compound; symmetry; functional; net magnetization [μB/atom]
Li2OsGa2; R-3m, #166; r2SCAN meta-GGA; 0.00
VO2(ClO2); C2, #5; r2SCAN meta-GGA; 0.00